Computed values

one adsorbed Rh atom at a B-type step (triangular microfacet) of Rh(111) with an alternating Rh–Co step edge by PBEsol (remark: the added element's arrangement is assumed) => minimum Rh distance at the step's foot 2.50 Å, Bader partial charge at the base of the step -0.07 e, magnitude of the Hirshfeld spin moment at the step's foot 0.40 μ_B
a single Rh adatom on one layer of pseudomorphic Rh on Ir(111) by r2SCAN+rVV10 (remark: the program warned about an electronic state; functionals disagree on its spin; the added element's arrangement is assumed) => minimum adatom–Rh distance in the ground-state adsorption geometry 2.47 Å, adatom z coordinate at its ground-state site, with the clean surface's topmost atom at z = 0 1.88 Å, Bader partial charge at the energetically preferred site 0.03 e, magnitude of the adatom's Hirshfeld magnetic moment (spin only) at the lowest-energy site 1.32 μ_B